crystal	symmetry	method	remark	energy of mixing from Rb2CuAuI6 and Rb2CuAuBr6 in the I4/mmm structure [meV/atom]
Rb2CuAuI2Br4	Fmmm	TPSS	doubtful: it includes the strain energy of another functional's geometry	-4.973